With HSE, we obtain for tetragonal Al₂MgSi₂ (I-42d) a calculated direct gap Eg^dir of 0.53 eV. With r2SCAN+rVV10, we obtain for trigonal ThLi₂Sb₂ (P-3m1) a cell volume per atom of 26.8 Å³ per atom. With r2SCAN+rVV10, we obtain for tetragonal RuNaP (P4/nmm) a volumetric mass density of 4.93 g/cm3, a ΔE vs. competing phases of -78 meV atom⁻¹, a cohesion energy of 4.45 eV/atom and an electronic DOS g(EF) of 0.21 per eV per atom. With r²SCAN, we obtain for trigonal KAlS₂O₈ (P-3) an electronic dielectric constant of 2.36, a wavenumber of the softest optical phonon of 100 cm^-1, a highest Γ-point phonon frequency including LO–TO splitting of 1304 cm^-1 and a polar coupling factor 1/ε(∞) − 1/ε(0) of 0.260. With r2SCAN+rVV10, we obtain for monoclinic TlK₂Cl₃ (C2/m) a formation energy per atom of -1.91 eV/atom. Calculations on NaAlSiO4 (P213) with r2SCAN+rVV10 yield a volumetric mass density of 2.41 g/cm3, a ΔE vs. competing phases of 23 meV atom⁻¹ and a cohesion energy of 5.99 eV/atom. As measured, NaAlSiO4 (nephelite, P63) has a density of 2.619 g/cm³ (294 K). With the Wannier-Mott model (on r2SCAN's masses and permittivity), we obtain for orthorhombic InBaRbAs₂ (Cmc2₁) an a_exc (Wannier-Mott) of 39.4 angstrom and a Wannier-Mott exciton binding energy of 0.021 eV. Calculations on orthorhombic SnS₂ (Pnnm) with r2SCAN, of the electrons alone, at long wavelengths yield an optical birefringence of 0.159 and a refr. index of 3.194. In experiments on SnS2 (CdI2 type, P-3m1), the size of the birefringence is 0.69 (single crystal, at 690 nm). In experiments on SnS2 (P-3m1), the refractive index is 2.85 (at 589 nm, middle principal value). With DD-r2SCANH with spin-orbit coupling, we obtain for dolomite-type BaTiB₂O₆ a calculated energy gap of 5.44 eV. Calculations on Th2O2NF (R-3m) with r²SCAN yield a volumetric mass density of 9.66 g/cm3, a ΔE vs. competing phases of 11 meV atom⁻¹ and a cohesion energy of 7.53 eV/atom. With HSE, we obtain for trigonal TlRbS (P3m1) a calculated direct gap Eg^dir of 2.25 eV. Calculations on rhombohedral Sc₂Se₃ (R-3) with GGA-PBEsol yield a formation energy per atom of -1.71 eV/atom. With HSE, we obtain for rhombohedral ordered Rb₀.₄Na₀.₆NbO₃ (R3c) a calculated direct gap Eg^dir of 3.86 eV. Calculations on Li2CuP2 (I-4m2) with r²SCAN yield a cell volume per atom of 14.4 Å³ per atom. Calculations on monoclinic SnRbBrF₂ (P2₁/m) with an independent-particle absorption spectrum (r2SCAN+rVV10, shifted to HSE06's gap) (remark: by direct transitions alone, 0.02 eV above the indirect gap) yield a photon energy at which the absorption coefficient reaches 1 μm⁻¹ of 3.94 eV. Calculations on cubic MoAgCs₂Cl₆ (Fm-3m) with HSE yield a calculated direct gap Eg^dir of 2.73 eV and a volumetric mass density of 3.94 g/cm3.